First-principles data

FeNi2(001) surface (Cmcm, orthorhombic), 5.2 Å thin film
functional: DFT-PBEsol
near-Fermi-level density of states (DOS, window half-width ≈ 0.2 eV): 0.920 states/eV per atom
spin polarization near the Fermi level: -60.52 %
maximum atom-resolved spin moment: 3.050 μ_B

In4GaP2Sb3 (P1, triclinic), neutral In vacancy defect (VIn) (site 2 of 4), 30-atom supercell, elemental reference states
functional: r²SCAN+D3(BJ)
remark: doubtful
E_form: 3.52 eV

CrAsTe (P213), neutral Te-on-As antisite, 24-atom cell, from the pure elements
functional: PET-OMat-S (machine-learned potential)
E_form: 0.00 eV

Pt2Si (P31m, trigonal), Mg at the Si position (MgSi) (site 1 of 2), 1/9 substitution
functional: optB88-vdW
near-Fermi-level density of states (DOS, window half-width ≈ 0.4 eV): 0.293 states/eV per atom

Nb4AsP3 (Cm, monoclinic)
functional: HISS
remark: doubtful: the average over energy may be far from the value at the Fermi level itself, and can even change the other way
near-Fermi-level density of states (DOS, window half-width ≈ 0.4 eV): 0.137 states/eV per atom

LaBiO4 (C2/c, monoclinic)
functional: hybrid DFT (HSE06)
mean interatomic distance between bismuth and its 6 nearest neighbouring atoms: 2.141 Å

Al8C3N4 (R-3m), F substituting for N (site 2 of 2), 1 in 12
functional: DFT (r2SCAN)
substitutional energy: 0.53 eV

PtPd12In3 (P4/mmm, tetragonal)
functional: r²SCAN+D3(BJ)-ATM+SOC
near-Fermi-level density of states (DOS, window half-width ≈ 0.4 eV): 0.856 states/eV per atom

AgZn4(110) surface (Immm, orthorhombic), 9.2 Å thin film
functional: WC
vacuum work function: 4.55 eV

Na2PtSe2(100) surface (Cmc21, orthorhombic), 7.4 Å thin film
functional: rev-vdW-DF2
E_vac − E_CBM: 3.49 eV

ZrTi4Co(110) surface (P4/mmm, tetragonal), 6.3 Å thin film
functional: DFT-PBEsol
remark: doubtful
maximum atom-resolved spin moment: 0.347 μ_B

Cu2SnP2 (P-3m1, trigonal)
functional: DFT (r2SCAN)
lattice parameter a: 3.824 Å
c: 6.611 Å
ρ_calc: 6.103 g/cm³
avg. NN distance rNN: 2.395 Å
minimum distance between any two atoms: 2.300 Å

YZr2Cu9 (R-3m), neutral Zr-on-Cu antisite (site 1 of 3), 36-atom cell
functional: hybrid DFT (HSE06)
near-Fermi-level density of states (DOS, window half-width ≈ 0.4 eV): 0.644 states/eV per atom

ZrTaIr2Si2 (P21/m, monoclinic), Mo at the Ta position (MoTa), 1/4 substitution
functional: hybrid DFT (HSE06)
remark: doubtful: it includes the strain energy of another functional's geometry
substitutional energy: 0.91 eV

KNaGeO3 (Pna21, orthorhombic)
functional: PBE0
calculated maximum bandgap in the neighbourhood of the Fermi energy: 5.755 eV
calculated energy gap between occupied and unoccupied states: 5.755 eV

SnPtO4 (Cmmm, orthorhombic)
functional: hybrid DFT (HSE06)
calculated minimum direct band gap: 1.444 eV

CsKCd2Sb2 (P-3m1), (11-20) surface, 7.2 Å film
functional: HISS
calculated minimum direct band gap: 1.184 eV

Pt3In4 (R-3m, rhombohedral)
functional: r²SCAN+SOC
near-Fermi-level density of states (DOS, window half-width ≈ 0.4 eV): 0.398 states/eV per atom

NbTi2Mo2S10 (Cm, monoclinic), 2D sheet, 1-layer-thick film
functional: HSE06+D3(BJ)
remark: doubtful: it includes the strain energy of another functional's geometry
E_form: -1.04 eV atom⁻¹

Ti3VC2N2 (Cm), (010) surface, 7.4 Å film
functional: DFT-PBEsol
surface energy per unit area: 3.27 J m⁻²

Sr6Rh2Ag (P-31m, trigonal), Pd at the Rh position (PdRh), 25% Pd doping
functional: DFT (r2SCAN)
lattice parameter a: 7.489 Å
c: 7.285 Å
mean dopant-site bond length (CN = 6): 3.023 Å
ΔV_atom/V_atom: 1.066 %

HfTiSe3Te (P3m1, trigonal), I at the Te position (ITe), 1/4 substitution
functional: rev-vdW-DF2
remark: doubtful: it includes the strain energy of another functional's geometry
substitutional energy: -0.46 eV

InAlPSb(11-20) surface (P3m1, trigonal), 8.5 Å thin film
functional: mBEEF
calculated energy band gap: 1.39 eV

LaCrP2O8 (P-3, trigonal), Si at the P position (SiP), 1/6 substitution
functional: DFT (r2SCAN)
remark: doubtful
substitutional energy: 0.76 eV